Simulation summary

1. HgCd2S2Se (P3m1), (11-20) surface, 4.2 Å film: HSE06+D3(BJ) computed smallest direct gap 2.635 eV